Calculated properties

Crystal  System  Method  Remark  Mean change on doping in the bond vectors of cation layer 1 (counted from the polarization's positive face) [Å]  Mean change on doping in the bond vectors of cation layer 2 (counted from the polarization's positive face) [Å]  Mean change on doping in the bond vectors of cation layer 3 (counted from the polarization's positive face) [Å]  Mean change on doping in the bond vectors of cation layer 4 (counted from the polarization's positive face) [Å]  Mean change on doping in the bond vectors of cation layer 5 (counted from the polarization's positive face) [Å]  Mean change on doping in the bond vectors of cation layer 6 (counted from the polarization's positive face) [Å]
free-standing (001) slab of polar orthorhombic (Pca21) ZrO2 with 6 cation layers  polar axis c, 1×2 cell, with 2 × (OH⁻ added on the positive face and H⁺ added on the negative face), doped with 2 Dy for Zr and 1 O vacancy per 53 Å² cell, dopants in the middle layers  r²SCAN+rVV10  not checked against measurements; the doped film is only metastable  0.03  0.05  0.17  0.34  0.52  0.49